Simulation summary

a shorted capacitor of wurtzite Al0.67Sc0.33N (0001) between Ti-ended TiN(111) electrodes, 8 cation planes thick, ordered alloy with zigzag chains of the rarer cation, rock-salt TiN strained to fit the film, abrupt single-domain model, with 2/3 N added for each outermost cation at its top interface, polarized toward the top interface, planes counted from the interface that the polarization points away from | r2SCAN+rVV10 (remark: not checked against measurements; the electrode is strained by up to 5.6%) | out-of-plane polar cation-anion offset in cation plane 7 0.54 Å | out-of-plane polar cation-anion offset in cation plane 8 0.57 Å